Calculated properties

Within SevenNet-l3i5 (machine-learned potential), NiWSe4 (P2/c, No. 13) (-1.5% strain applied along the [100] axis) is found to have a strain energy of 0.780 meV/atom and an applied uniaxial stress (σ > 0 for tension) of -0.856 GPa.

UNi4Al (F-43m, No. 216) ((001) in-plane biaxial strain of +3%) was studied in DFT-r2SCAN, where its strain energy equals 14.82 meV/atom and its average in-plane normal stress (+ tensile, − compressive) equals 5.707 GPa.

WAu5 (P-62m, No. 189) ((0001) in-plane biaxial strain of +2.4%) was studied in DFT-PBEsol (remark: doubtful: two programs disagree under PBEsol), where its strain energy equals 16.87 meV/atom.

Within SOGGA, epsilon-Au3In ((001) biaxial strain, ε∥ = +2.25%, ε⊥ = 0) (remark: doubtful) is found to have a strain energy of 16.79 meV/atom.

triiron boride (I-42m, No. 121) ((100) in-plane biaxial strain of -2.4%) was studied in PET-OMat-S (machine-learned potential), where its strain energy equals 9.336 meV/atom and its average in-plane normal stress (+ tensile, − compressive) equals -6.624 GPa.

Sc2FeCo3 (R-3m, No. 166) ((0001) biaxial strain, ε∥ = +1.6%, ε⊥ = 0) was studied in DFT-PBEsol, where its strain energy equals 4.501 meV/atom.

Within PET-MAD-S 1.6 (machine-learned potential), Ba2CdSe2F2 (P-4m2, No. 115) (shear strain of +3.6% between the [100] and [001] directions) is found to have a strain energy of 3.208 meV/atom and a shear stress component of 1.128 GPa.

Within rVV10, C10H10Cl2CdN6O2 (P-1, No. 2) ((001) in-plane biaxial strain of -1.2%) is found to have a strain energy of 0.335 meV/atom and an average in-plane normal stress (+ tensile, − compressive) of -0.440 GPa.

TaMo3 (Immm) (+1% uniaxial strain along [001]) was studied in PET-OMAD-S (machine-learned potential), where its strain energy equals 0.964 meV/atom and its applied uniaxial stress (σ > 0 for tension) equals 2.002 GPa.

Heusler MnCo2Si (Fm-3m) (-1% biaxial strain in the (111) plane) was studied in PET-OMat-S (machine-learned potential), where its strain energy equals 3.333 meV/atom and its average in-plane normal stress (+ tensile, − compressive) equals -4.763 GPa.

Within PET-OMat-S (machine-learned potential), In3Al2P2Sb3 (R3m, No. 160) (uniaxially strained by +2.4% along [1-100], zero transverse strain) is found to have a strain energy of 4.476 meV/atom and an applied uniaxial stress (σ > 0 for tension) of 1.940 GPa.

Within PET-MAD-S 1.6 (machine-learned potential), Zr5Ge3 (P6_3/mcm, No. 193) ((0001) biaxial strain, ε∥ = +2%, ε⊥ = 0) is found to have a strain energy of 14.48 meV/atom and an average in-plane normal stress (+ tensile, − compressive) of 5.616 GPa.

PbGeSi (P-3m1, No. 164) ((0001) in-plane biaxial strain of +2.4%) was studied in DFT-r2SCAN (remark: doubtful), where its strain energy equals 5.472 meV/atom.

Within DFT-PBEsol, zinc metasilicate ilmenite ((10-10) in-plane biaxial strain of -1%) is found to have a strain energy of 2.365 meV/atom and an average in-plane normal stress (+ tensile, − compressive) of -3.917 GPa.

Within MACE-MPA-0 (machine-learned potential), NiVO4 (C2/m, No. 12) (+1.5% strain applied along the [010] axis) is found to have a strain energy of 1.596 meV/atom and an applied uniaxial stress (σ > 0 for tension) of 2.883 GPa.

Within PET-MAD-S 1.6 (machine-learned potential), SnGeCSi5 (P222, No. 16) (+1.5% strain applied along the [001] axis) is found to have a strain energy of 1.263 meV/atom and an applied uniaxial stress (σ > 0 for tension) of 1.488 GPa.

Within SevenNet-l3i5 (machine-learned potential), AgCNSe (Pnnm) (+2.4% biaxial strain in the (010) plane, other dimensions held) is found to have a strain energy of 1.936 meV/atom and an average in-plane normal stress (+ tensile, − compressive) of 0.479 GPa.

Within rev-vdW-DF2, TlGaSSe (P63mc) (+3.6% uniaxial strain along [11-20], other dimensions held) is found to have a strain energy of 6.110 meV/atom and an applied uniaxial stress (σ > 0 for tension) of 2.100 GPa.

Na2FeC5N6H4O3 (Pnnm) (-3% biaxial strain in the (001) plane, other dimensions held) was studied in PET-MAD-S 1.6 (machine-learned potential), where its strain energy equals 3.716 meV/atom and its average in-plane normal stress (+ tensile, − compressive) equals -1.600 GPa.

Within rigid-ion Morse (force field), SnGeO4 (Cmmm) (+1.2% biaxial strain in the (100) plane) is found to have a strain energy of 4.393 meV/atom and an average in-plane normal stress (+ tensile, − compressive) of 5.396 GPa.

Within DFT-PBEsol, a free-standing 2D crystal of WMoO6 (biaxial strain ε∥ = +1%) is found to have a strain energy of 2.055 meV/atom and a mean in-plane 2D stress (positive = tensile) of 2.144 N/m.

Within MACE-MPA-0 (machine-learned potential), Cu2CdSnSeTe3 (Cm) (-3% uniaxial strain along [100]) is found to have a strain energy of 3.645 meV/atom and an applied uniaxial stress (σ > 0 for tension) of -1.297 GPa.

Within r²SCAN+D3(BJ), C6H18AlCl3N2 (Pnma) (+2% uniaxial strain along [100]) is found to have a strain energy of 0.075 meV/atom and an applied uniaxial stress (σ > 0 for tension) of 0.093 GPa.

Within DFT-r2SCAN, willemite-II trisilicon tetranitride (I-43d, No. 220) ((001) in-plane biaxial strain of +1.5%) is found to have a strain energy of 5.144 meV/atom and an average in-plane normal stress (+ tensile, − compressive) of 6.064 GPa.